DFT results

crystal, symmetry, case, theory, remark, result
Sc4Co2Cu, R-3m, -, MACE-MPA-0 (machine-learned potential), -, lowest optical phonon at the zone centre (negative if imaginary) 95.37 cm⁻¹
Sr2SiF8, C2/m, -, PET-MAD-S 1.6 (machine-learned potential), -, volume 14.1 Å³/atom
Mn2Fe3Ni3, P4mm, "Cu incorporated on the Ni sublattice (CuNi) (next to 4 Fe, 4 Mn and 4 Ni), 1-in-12 replacement", PBEsol, doubtful, substitution energy 0.43 eV
Ta2N, P-31m, "Pb substituting for Ta, 1 in 18", SevenNet-0 (machine-learned potential), -, substitution energy 3.87 eV
YMnAu4, P4/mmm, "(110)-oriented surface, 10.0 Å slab", MACE-MPA-0 (machine-learned potential), -, surface energy 0.68 J/m2
BaB6, Pm-3m, "(110) surface, 15.0 Å film", MACE-MPA-0 (machine-learned potential), -, surface energy 1.88 J/m2
Co6BSi2, P-62m, "neutral Si vacancy, 27-atom cell", r2SCAN, -, density of states within about 0.4 eV of the Fermi level 0.748 states/eV per atom; spin polarisation near the Fermi level -59.83 %; net spin moment of the cell 23.56 μB; largest spin moment on one atom 1.589 μB
Ta2Fe3Co, -, "(10-10) film, about 12 Å thick (on the ordered crystal's own axes), with Ru for the outermost Fe", LDA, -, density of states within about 0.2 eV of the Fermi level 1.297 states/eV per atom; spin polarisation near the Fermi level -3.77 %; largest spin moment on one atom 1.474 μB